Within r2SCAN+rVV10, a Mo atom (in ClMoO2; bonded to 2 O and Cl, and to O of the surface) of reacted MoO2Cl2 (split into ClMoO2 (on O and Ti) and Cl (on Ti)) on bare rutile-phase TiO$_{2}$ (110) substrate (coverage 0.87 × 10¹⁴ cm⁻²) (remark: other products may be lower) is found to have a shortest Mo–O bond of 1.67 Å, a maximum Mo–O bond length of 1.75 Å, a Mo–Cl bond length of 2.24 Å, a molybdenum–oxygen bond distance to the surface of 1.81 Å and a height z (z = 0 at the top heavy atom of the adsorbate-free surface) of 1.5 Å.